1. Co2ZrSi2 (I4/mmm): PET-OMat-S (machine-learned potential) atomic volume 14 Å³/atom
2. Sc<sub>3</sub>Pd<sub>2</sub>Al<sub>4</sub> (#174): HSE06 atomic volume 18 Å³/atom
3. BaSr<sub>3</sub>Zr<sub>2</sub>S<sub>4</sub>Te<sub>4</sub> (#38): PET-OMat-S+D3(BJ) (machine-learned potential) atomic volume 29 Å³/atom
4. VMo (Fd-3m): r2SCAN+D3(BJ)-ATM atomic volume 14 Å³/atom
5. Bi₂SnCe (C2/m): PET-OMat-S (machine-learned potential) atomic volume 29 Å³/atom
6. Sr<sub>2</sub>CaAl<sub>7</sub> (#115): r²SCAN atomic volume 25 Å³/atom
7. Ca<sub>6</sub>MoWO<sub>12</sub> (#148): PET-MAD-S 1.6 (machine-learned potential) atomic volume 14 Å³/atom
8. K<sub>2</sub>Al<sub>2</sub>SeS<sub>3</sub> (#1): HSE06 atomic volume 28 Å³/atom
9. Y2AsTe (C2/m): r²SCAN atomic volume 27 Å³/atom
10. Zr2TiPt4Si4 (Immm): HISS atomic volume 16 Å³/atom
11. In<sub>2</sub>Ga<sub>2</sub>As<sub>3</sub>Sb (#8): SevenNet-l3i5 (machine-learned potential) atomic volume 28 Å³/atom
12. Sc<sub>3</sub>CoGa<sub>3</sub>Sn<sub>2</sub> (#189): r²SCAN atomic volume 19 Å³/atom